Computed values

Ru7Ge2Si5 [P4/mmm, #123], silicon-site gallium (site 2 of 3), 20% Ga doping by r²SCAN => density of states within about 0.4 eV of the Fermi level 0.197 states/eV per atom
DyCoIn5 [P4/mmm, #123], indium-site tin (12-fold site), 1 out of 20 by SOGGA => density of states within about 0.4 eV of the Fermi level 0.991 states/eV per atom, spin polarisation near the Fermi level -58.55 %, largest spin moment on one atom 4.564 μB
TiWMo2Si8 [P4/mmm], neutral W vacancy, 48-atom cell by GGA-PBEsol => density of states within about 0.4 eV of the Fermi level 0.275 states/eV per atom
HfTiNi2Si8 [P1], neutral Ni vacancy (5-fold site), 36-atom cell by rMS-RPBEl => density of states within about 0.4 eV of the Fermi level 0.378 states/eV per atom
TiTaWMo [F-43m, #216], molybdenum-site chromium, 1 out of 8 by GGA-PBEsol => density of states within about 0.4 eV of the Fermi level 1.168 states/eV per atom, spin polarisation near the Fermi level -1.79 %, net spin moment of the cell 0.749 μB, largest spin moment on one atom 0.712 μB
ZrPtAl [P-62c, #190] by r²SCAN => density of states within about 0.4 eV of the Fermi level 0.429 states/eV per atom
Ti4MoWSe2Te10 [Cm, #8] by optPBE-vdW => density of states within about 0.4 eV of the Fermi level 0.782 states/eV per atom
V7Rh [I4/mmm] by HSE06 => density of states within about 0.4 eV of the Fermi level 0.728 states/eV per atom
Ru2NiCuAl4 [Cm, #8], nickel-site cobalt, 1 out of 4 by HSE06 => density of states within about 0.4 eV of the Fermi level 0.246 states/eV per atom
LiIrPb2O6 [R3, #146], lead-site indium (site 2 of 2), 1 out of 8 by r²SCAN+SOC => density of states within about 0.4 eV of the Fermi level 0.340 states/eV per atom
Mo2Al2B7C [P1], middle pair by r²SCAN => density of states within about 0.4 eV of the Fermi level 0.249 states/eV per atom, interaction energy of the pair (negative for attraction) -0.031 eV
BaSr2InGaSn2 [Imm2, #44] by MS0 => density of states within about 0.4 eV of the Fermi level 0.340 states/eV per atom
MgY2N [P6_3/mmc, #194], magnesium-site nickel, 1 out of 8 by HSE06 => density of states within about 0.4 eV of the Fermi level 0.666 states/eV per atom
ScTi2VO6 [R3, #146] by LDA => density of states within about 0.4 eV of the Fermi level 0.459 states/eV per atom, spin polarisation near the Fermi level -16.01 %, largest spin moment on one atom 2.223 μB
Y2PdGa [P4/mmm, #123], gallium-site silicon, 1 out of 8 by HSE06 => density of states within about 0.4 eV of the Fermi level 0.443 states/eV per atom
La2Pd4Ga3Al [P-4m2, #115] by MS0 => density of states within about 0.4 eV of the Fermi level 0.655 states/eV per atom
SrCa2Pt8Pd [C2/m, #12] by r²SCAN => density of states within about 0.4 eV of the Fermi level 0.571 states/eV per atom
SrScP [P4/nmm, #129], phosphorus-site sulfur, 1 out of 8 by TM => density of states within about 0.4 eV of the Fermi level 0.871 states/eV per atom
La3Ga4Cl [I4/mcm, #140] by r²SCAN+rVV10 => density of states within about 0.4 eV of the Fermi level 0.346 states/eV per atom
Sr3HfAl2O9 [P-3m1, #164], neutral vacant strontium site (site 2 of 2), supercell size: 45 atoms by GGA-PBEsol => density of states within about 0.4 eV of the Fermi level 0.711 states/eV per atom
ZrRhGa [P-62m, #189], zirconium-site scandium, 16.7% Sc doping by HSE06 (remark: doubtful: the cell's symmetry or starting geometry may have kept it from a lower structure) => density of states within about 0.4 eV of the Fermi level 0.487 states/eV per atom
MgLa2CBi [P4/mmm, #123], magnesium-site cadmium, 1 out of 6 by HSE06 => density of states within about 0.4 eV of the Fermi level 0.354 states/eV per atom
Zr2PtPdCu2In2 [P-4m2, #115], neutral indium on the palladium site, supercell size: 32 atoms by HSE12 => density of states within about 0.4 eV of the Fermi level 0.183 states/eV per atom
PdIn2 [I4/mcm, #140] by HSE06 => density of states within about 0.4 eV of the Fermi level 0.326 states/eV per atom